Simulation summary

nickel(II) tellurite (space group Pnma, orthorhombic) / r2SCAN+U / net magnetic moment μ: 0.0 Bohr magnetons per atom
K$_4$V$_7$CuAs$_8$ (space group C2, monoclinic) / DFT (r2SCAN) / cell volume per atom: 23 Å³ per atom